Simulation summary

Calculations on ZrGeSi$_{4}$N$_{8}$ (Pm, no. 6) with PBE yield a static dielectric constant of 10. Calculations on Hf$_{3}$Se$_{5}$S (P31m, no. 157) with PBE+D3(BJ) (remark: doubtful) yield a static dielectric constant of 40. Calculations on PtKCsC$_{2}$ (P3m1, no. 156) with PBE (remark: doubtful) yield a static dielectric constant of 14. With PBE, we obtain for rhombohedral PbCs$_{4}$Br$_{6}$ a static dielectric constant of 9.